Within PBEsol, the band of the C-O stretch of CO bonded to Ru (the higher in wavenumber of 2 such; one mode per cell) at the reacting site after the step O-H* + RuCpEt(CO)2 → O-Ru(C5H5)(CO)2* + C2H6 on OH-terminated α-cristobalite SiO2(101) with 4.9 single Si-OH groups per nm² (1.6 nm² cell) (remark: not checked against measurements; the product may have lower forms) is found to have a surface-normal component of the infrared intensity per cell of 0.0 km/mol.

Within HSE06 on r2SCAN geometries, a Zn atom (bonded to 4 O; 3.61 Å from the defect) at interstitial H (charge -1; as H on metal; nearest metals Zn at 1.7 Å, Zn at 1.9 Å, Zn at 2.5 Å, Zn at 2.8 Å and Zn at 3.1 Å) in amorphous In-Ga-Zn oxide (In:Ga:Zn = 2:1:3) (remark: such values missed their lab check; a learned potential made the glass; usually not the lowest form at this charge; includes a lasting rearrangement of the glass; the sign means little, as η is near 1) is found to have a ⁶⁷Zn NMR quadrupolar coupling parameter C_Q of 23.6 MHz.

Copper incorporated on the molybdenum sublattice in trimolybdenum silicide (Mo3Si) in Pm-3n (rich limits set by the pure elements or spontaneous vacancies, ignoring other compounds) was studied in PBEsol on r2SCAN geometries (remark: not checked against measurements), where its Cu impurity formation energy in the Mo-rich limit, referenced to bulk Cu equals 1.95 eV and its Cu impurity formation energy in the Si-rich limit, referenced to bulk Cu equals 1.46 eV.

hydroxylated β-Ga2O3(010) (5.8 terminal + 5.8 bridging OH per nm²) with adsorbed SiH2I2 (coverage 0.73 per nm², intact) was studied in r2SCAN+rVV10 (remark: at best metastable, as a reacted form is lower in r2SCAN+rVV10), where its O-H(surf)···I hydrogen bond length (shortest, H···I) equals 2.81 Å, its largest change in iodine-silicon bond length on adsorption equals 0.019 Å and its largest change in silicon-hydrogen bond length on adsorption equals -0.006 Å.

Within r2SCAN, Al on Si's site next to Te on Si's site in diamond cubic Si in Fd-3m (in its lowest form at each charge) is found to have a relaxation volume for q = +1, EF at the VBM of 17.8 Å^3, a relaxation volume of the defect with charge +1, electron chemical potential at the CBM of 15.0 Å^3, a slope of defect formation energy vs. (001) biaxial tensile strain, charge state +1, Fermi level at VBM of -136 meV/%, a lowest slope of formation energy vs. tensile strain among defect orientations, uniaxial stress along [110], charge +1, Fermi level at the valence band maximum of -70 meV/% and a maximum strain derivative of the defect formation energy over orientations, uniaxial tension along [110], charge state +1, Fermi level at the VBM of -58 meV/%.

An F atom (bonded to C; F-C 1.35 Å; one of 2 alike) of intact adsorbed hexafluorobutadiene on pristine (001) facet of C54-type TiSi2 (coverage 0.64 per nm²) was studied in r2SCAN ΔSCF on r2SCAN+rVV10 geometries (remark: not checked against measurements; the thin slab distorts; the surface is metastable, as it has a lower form; at best metastable, as a reacted form is lower), where its ΔEB(F 1s) + Φ(adsorbate-free surface), relative to the average over 2 F bonded to C in gaseous C4F6 equals -3.26 eV, its initial-state part of the F 1s shift (relative to F bonded to C in gaseous C4F6, a mean over 2 such atoms, after adding the adsorbate-free surface's work function) equals -0.79 eV and its final-state (screening) part of the F 1s shift (relative to F bonded to C in gaseous C4F6, a mean over 2 such atoms, after adding the adsorbate-free surface's work function) equals -2.47 eV.

Within rev-vdW-DF2, the reaction NiCp(NO)* → Ni(cyclo[CCHCHCHCH])(NO)* + H* on Ni-terminated δ-Ni2Si(100) (axes b < a < c) precovered with 4.8 I per nm² (1.05 nm² cell) is found to have a carbon-hydrogen distance in the activated complex (bond being broken) of 1.74 Å, a magnitude of the imaginary vibrational wavenumber at the saddle point, slab kept rigid of 713 1/cm, a Bader charge on the adsorbate in the transition state (net) of -0.16 e and a zero-point vibrational energy correction to the forward reaction barrier of -0.15 eV.

Within PBEsol, the band of the bend of SiH bonded to three Ru (2 modes per cell) at the reacting site after the step SiH3* → SiH2* + H* (earlier: SiH4 dissociates at its bond to H) on bare Ru(0001) (1.0 nm² cell) (remark: not checked against measurements; other bonds also changed, which the equation doesn't show; the product may have lower forms) is found to have a surface-normal component of the infrared intensity per cell of 0.0 km/mol.

An O atom (bonded to 1 Ga and 3 Zn; 2.83 Å from the defect) at an O vacancy holding one H (charge -1; as H on metal; the missing O was bonded to 2 Ga and 2 Zn; nearest metals Zn at 1.8 Å, Zn at 2.2 Å, Ga at 2.7 Å, Ga at 3.1 Å and Ga at 3.4 Å) in amorphous oxide with a metal composition of In:Ga:Zn = 1:3:6 was studied in HSE06 on r2SCAN geometries (remark: such values missed their lab check; a learned potential made the glass; it may ionize in a larger cell; metals trap two of the electrons, and in HSE06 such forms are almost never as stable as charge +1; the sign means little, as η is near 1), where its C_Q(¹⁷O) equals -2.31 MHz.

an O vacancy near the a-SiO2/monolayer-MoS2 interface (7.5 Å into the amorphous SiO2 from interface 1, at a site bonded to 2 Si) was studied in HISS (remark: one site in one model; one charge is only metastable; the same calculation in HSE06 missed its lab check), where its thermodynamic charge transition level ε(+1/0) relative to the valence band maximum of monolayer MoS2 equals -1.22 eV.

Within G0W0@ωB97X-D3(BJ)//ωB97X-D3(BJ), gaseous Ga(NEt2)3 (name: tris(diethylamido)gallium) (remark: not checked against measurements) is found to have a vertical ionization energy from occupied level 8 (counted from the HOMO, degenerate levels as one) of 13.0 eV, a vertical ionization energy from occupied level 9 (counted from the HOMO, degenerate levels as one) of 13.3 eV, a vertical ionization energy from occupied level 10 (counted from the HOMO, degenerate levels as one) of 13.6 eV, a vertical ionization energy from occupied level 11 (counted from the HOMO, degenerate levels as one) of 14.0 eV, a vertical ionization energy from occupied level 12 (counted from the HOMO, degenerate levels as one) of 14.4 eV and a vertical ionization energy from occupied level 13 (counted from the HOMO, degenerate levels as one) of 15.0 eV.

the cleavage of the Si–O bond by HF in water for the SiF3-OSi(OH)3 cluster model of SiO2 (4 further explicit waters, etchant at 1 mol/L, associative path) was studied in LC-ωPBE-D3(BJ)/SMD//B3LYP-D4 (remark: this method missed its lab check; the change with temperature is unreliable), where its log10 of the Eyring rate constant per bond (s⁻¹) at 80 °C and 1 M etchant equals 7.1.